Simulation summary

wurtzite AlN (space group P63mc), Tc on Al's site, net spin 1 μB at charge +1 and 0 μB at charge 0
functional: DD-r²SCAN
remark: such values missed their lab check
photon energy of vertical emission on electron capture at charge +1, if radiative: 2.58 eV
vertical absorption energy for exciting an electron from the defect at charge 0 to the conduction band: 4.00 eV
vertical emission energy for recombination of a valence band hole with the defect in charge state 0: 2.65 eV
vertical photoionisation energy for hole release from charge state +1: 4.07 eV